DFT results

tetragonal TiAgAl2 (P4/mmm), pressurized to 6 GPa by r2SCAN meta-GGA => DOS near E_F (about ±0.2 eV) 0.449 states/eV per atom, mean Fermi velocity ⟨v_F⟩ 4.933 10⁵ m/s
hexagonal ZnO (zinc oxide) (P6_3/mmc) by HSE06@PBE => computed band-gap energy 2.4 eV; vs expt.: ZnO (hexagonal): band gap = 3.2 eV (300 K, direct)